{"compound": "KBaSb", "space_group": "F-43m", "system": "Si substituting for Sb, 1 in 8", "method": "SCAN+rVV10", "net spin moment of the cell [μB]": 1, "largest spin moment on one atom [μB]": 0.182}